Computed values

Crystal  Space group  System  Functional  Remark  Calculated E_g [eV]
Na2ThSb2  P-3m1  -  HSE  -  1.22
MnGe7SeTe7  Cm  -  r²SCAN  -  0.49
ErSeI  Pmmn  (001) biaxial strain, ε = -0.5%  HSE06+D3(BJ)  not the ground state; doubtful  2.84
KAgO2  Pmmm  -  evGW@r2SCAN  -  3.44
CeLi2In  P4/mmm  -  MS0  -  0.00
Ag2MgSiO4  I-4  -  HSE  -  2.36
Cs4TaNb3N8  P-4  -  HSE  -  2.74
C18H14O2Se2  P-1  +1.5% biaxial strain in the (001) plane  AK13  -  1.19